Simulation summary

Formula, System, Theory, Remark, Result
amorphous In-Zn oxide (In:Zn = 1:1), "O atom (bonded to 2 In and 2 Zn; 3.54 Å from the defect) at an O vacancy (charge 0; the missing O was bonded to 1 In and 2 Zn; nearest metals Zn at 1.4 Å, Zn at 1.7 Å, In at 1.9 Å, Zn at 3.4 Å and Zn at 3.5 Å)", HSE06 on r²SCAN geometries, such values missed their lab check; a learned potential made the glass, ¹⁷O quadrupolar coupling constant C_Q 2.75 MHz
amorphous 2:3:1 indium-gallium-zinc oxide, "O atom (bonded to 2 In and 1 Ga; 2.86 Å from the defect) at an O vacancy (charge 0; the missing O was bonded to 3 In; nearest metals In at 1.8 Å, In at 2.0 Å, In at 2.5 Å, Zn at 3.4 Å and Ga at 3.5 Å)", r2SCAN, such values missed their lab check; a learned potential made the glass, ¹⁷O quadrupolar coupling constant C_Q 6.25 MHz; EFG tensor asymmetry 0.28